crystal & symmetry & functional & volume per atom [Å^3/atom] \\
\hline
GaAl$_3$P$_2$As$_2$ & C2 & r²SCAN & 21.6 \\